DFT results

DFT-LDA gives a wolframite-type MoNiO4(001) slab (9.7 Å film) (remark: not the ground state) a magnetic moment of 0.33 μB per atom.